Computed values

With r²SCAN, we obtain for Ta2Fe3Co (R-3m) (remark: the magnetic order is undecided) a largest atomic moment of 2.31 μB, a magnetisation of 0.00 T, a size of the spin polarisation at Fermi level of 0.00 % and a lead of parallel spins over the best other order of -4 meV per magnetic atom. Calculations on B2 Rh1 Sc3 (P6₃/mmc) with r²SCAN yield a net magnetic moment of 0.00 μB per atom.